Within r2SCAN, AuSbSe [C2/m] is found to have a shortest bond length from Sb to its first coordination sphere of 2.654 Å and a maximum first-shell Sb–neighbour separation r_max of 2.923 Å.

Sb2Te3 [R-3c] (+2% uniaxial strain along [1-100]) was studied in r2SCAN (remark: doubtful: the cells may differ in a second way, such as a distortion that only some of them made, so their differences needn't come from the stated change), where its shortest bond length from Sb to its first coordination sphere equals 2.908 Å.